La2IrAu3Ge4 (space group P4mm)
functional: r2SCAN meta-GGA
field gradient Vzz (Ir): 1.23 ×10²¹ V/m²
field gradient's asymmetry (Ir): 0.00
quadrupole coupling size (Ir): 24.4 MHz
highest NQR line (Ir): 12.2 MHz

Y3IrPt2In2Sn (space group Amm2)
functional: r2SCAN meta-GGA
field gradient Vzz (Ir): 17.9 ×10²¹ V/m²
field gradient's asymmetry (Ir): 0.03
quadrupole coupling size (Ir): 354 MHz
highest NQR line (Ir): 177 MHz
field gradient Vzz (Pt): 39.3 ×10²¹ V/m²
field gradient's asymmetry (Pt): 0.14

PtGa5 (space group I4/mcm)
functional: r2SCAN meta-GGA
field gradient Vzz (Pt): 3.20 ×10²¹ V/m²
field gradient's asymmetry (Pt): 0.00

Nb3V8Au (space group P3m1)
functional: r2SCAN meta-GGA
field gradient Vzz (Au): 2.78 ×10²¹ V/m²
field gradient's asymmetry (Au): 0.00
quadrupole coupling size (Au): 36.7 MHz
highest NQR line (Au): 18.4 MHz